Formula & Space group & Case & Functional & Height h above the ideal (unrelaxed) step edge [Å] & Signed horizontal distance from the ideal, unrelaxed step edge (downhill positive) [Å] & Minimum H-Cu distance [Å] \\
\hline
Cu & Fm-3m & adsorbed atomic H on the (111) surface, unreconstructed, with the B step (close-packed, with a triangular microfacet), on the vicinal (332) surface with terraces 11.7 Å wide, one H per 7.6 Å of step, with H at the step, in an fcc hollow, bonded to 2 Cu of the step's edge and 1 Cu of the terrace & DFT (PBEsol) & 0.90 & -0.69 & 1.72 \\